* reaction Ti(N(CH3)2)2Cl2* → Ti(N(CH3)2)Cl2* + N(CH3)2* on Si-terminated C54-TiSi2(111) precovered with 17.6 Ti per nm², A = 1.36 nm²: harmonic transition-state theory on r²SCAN+rVV10//rev-vdW-DF2 (remark: the same calculation in rev-vdW-DF2 missed its lab check on clean surfaces' barriers; the program warned about an electronic state; an adsorbed state may be short-lived; it may split as it lands; may be too fast, as any rise to the separated fragments isn't counted) log10 of the forward rate constant in s⁻¹ at 200 °C 10.6, log10 of the forward rate constant in s⁻¹ at 300 °C 11.0, log10 of the forward rate constant in s⁻¹ at 400 °C 11.4
* 4H-SiC, O_C–Ge_Si pair, 4H polytype, charge +1, spin 1/2, on the hexagonal site of C and the quasi-cubic site of Si, about Cs symmetry, nucleus: Ge with 3 C at 1.93 Å, part of the defect and with the most spin: HSE06 hybrid DFT (remark: the isotropic part lacks core polarization) isotropic hyperfine coupling A_iso of the ⁷³Ge nucleus -198 MHz, anisotropic ⁷³Ge hyperfine coupling constant b (A∥ = a + 2b) -26.7 MHz
* CH2CHCH on Al/Rh-terminated RhAl(110) with 4.0 preadsorbed Al(CH3) per nm², A = 1.01 nm²: rev-vdW-DF2 q_ads (Bader) -0.98 e, adsorption-induced work function change -0.12 eV, upper end of the adsorbate's harmonic vibrational spectrum 3011 cm^-1
* diamond(111), with one H on each top C atom, after replacing 18.3 H per nm² by F, cell area 0.88 nm²: RPBE//r²SCAN+rVV10 (remark: r2SCAN+rVV10 missed its lab check on level shifts) change in vacuum level on surface modification, aligned to the potential in the slab interior 4.47 eV